A C atom (bonded to 3 H and Al; one of 2 alike) of intact adsorbed AlMe2Cl on OH-terminated amorphous SiO$_2$ (4.1 OH nm⁻²) (coverage 0.69 per nm²) was studied in PBEsol ΔSCF on r²SCAN+rVV10 geometries (remark: its lab check passed, but had no case like this; one small patch, and a learned potential made the glass; the surface is metastable, as it has a lower form), where its C 1s BE (vs. E$_{vac}$ of the adsorbate-free surface, one-point calibration to experiment) equals 288.59 eV.